[ωB97X-D3(BJ)] gaseous SiMe2Cl⁻, singlet, anion of: chlorodimethylsilicon: Si-C distance (center to ligand) = 1.936 Å, Si-Cl distance = 2.250 Å, C-Si-C angle = 97 degrees, C-Si-Cl angle = 96 degrees
[B3LYP-D4/C-PCM] first transition state in the aqueous cleavage of the Si-C bond of Si(OH)3-CH3 (a cluster model of a low-k organosilicate) by water, 3 further explicit waters, in pure water, associative path; at this point: Si-O forms and 2 H transfers: Si-C distance (bond to the leaving group) = 1.880 Å, magnitude of the imaginary frequency = 714 cm-1, Si-O distance (forming bond) = 1.856 Å, angle between the forming bond and the bond to the leaving group = 91 degrees
[B3LYP-D4/C-PCM] intermediate in the aqueous cleavage of the Si-C bond of SiF3-CH3 (a cluster model of a low-k organosilicate) by OH⁻, 2 further explicit waters, etchant at 1 mol/L, associative path; at this point: adduct: Si-C distance (bond to the leaving group) = 1.867 Å, Si-O distance (new bond) = 1.690 Å, angle between the new bond and the bond to the leaving group = 123 degrees
[ωB97X-D3(BJ)] gas-phase reaction Si(CH3)2(N(CH3)2)2 + Si(CH3)(OSiH3)3 → Si(CH3)3(N(CH3)2) + Si(OSiH3)3(N(CH3)2), second reactant: a molecular model of a methyl; surface modeled: a low-k organosilicate: Si-C distance (new bond in the first product) = 1.88 Å, Si-C Mayer bond order (new bond in the first product) = 1.14, Hirshfeld charge on the Si in the first product = 0.41 e, Si-N distance (new bond in the second product) = 1.69 Å, Si-N Mayer bond order (new bond in the second product) = 1.21, Hirshfeld charge on the Si at the reaction site in the second product = 0.57 e
[B3LYP-D4/C-PCM] intermediate in the aqueous cleavage of the Si-C bond of Si(OH)F2-CH2SiH3 (a cluster model of SiC or SiCO) by OH⁻, 3 further explicit waters, etchant at 1 mol/L, associative path; at this point: adduct: Si-C distance (bond to the leaving group) = 1.876 Å
[B3LYP-D4/C-PCM] first transition state in the aqueous cleavage of the Si-C bond of Si(OH)F2-CH2SiH3 (a cluster model of SiC or SiCO) by water, 3 further explicit waters, in pure water, associative path; at this point: Si-O forms: Si-C distance (bond to the leaving group) = 1.850 Å, magnitude of the imaginary frequency = 113 cm-1, Si-O distance (forming bond) = 2.253 Å, angle between the forming bond and the bond to the leaving group = 84 degrees
[PBE0-D3(BJ)] gaseous Si(tBu)(NMe2)3: Si-C distance (centre to ligand) = 1.918 Å, Si-N distance (centre to ligand) = 1.727 Å, intrinsic atomic orbital charge on the central Si = 1.39 e, Bader charge on the central Si = 3.06 e
[PBE0-D3(BJ)] gaseous SiMeCl3: Si-C distance (centre to ligand) = 1.840 Å, Si-Cl distance (centre to ligand) = 2.040 Å, intrinsic atomic orbital charge on the central Si = 1.17 e, Bader charge on the central Si = 2.91 e
[B3LYP-D4/C-PCM] Si(NH2)3-CH2SiH3 cluster model of SiCN at the second transition state of Si–C cleavage by F⁻(aq), 3 further explicit waters, etchant at 1 mol/L, associative path; at this point: Si-C breaks and H transfer: Si-C distance (bond to the leaving group) = 3.032 Å, magnitude of the imaginary frequency = 172 cm-1
[B3LYP-D4/C-PCM] the second transition state in the aqueous cleavage of the Si-C bond of Si(OSiH3)3-CH3 (a cluster model of a low-k organosilicate) by HF2⁻, 3 further explicit waters, etchant at 1 mol/L, associative path; at this point: Si-C breaks and H transfer: Si-C distance (bond to the leaving group) = 2.077 Å, magnitude of the imaginary frequency = 992 cm-1
[ωB97X-D3(BJ)] the product complex of the gas-phase silylation Pt(CH2CHCH2)2 + Si2H6 → Pt(CH2CHCH2)(SiH3) + SiH3CH2CHCH2, singlet: Si-C distance (bond that the reaction forms) = 1.88 Å, Si-C Mayer bond order (bond that the reaction forms) = 1.04
[ωB97X-D3(BJ)] intermediate of the gas-phase reaction Hf(CH3O)3Cp + Si(NH2)4 → Hf(CH3O)3(NH2) + Si(NH2)3(cyclo[CHCHCHCHCH]), singlet, with both the old and the new bonds; second reactant: a molecular model of an amino group; surface modeled: silicon nitride: Si-C distance (bond that the reaction forms) = 1.97 Å, Si-C Mayer bond order (bond that the reaction forms) = 0.84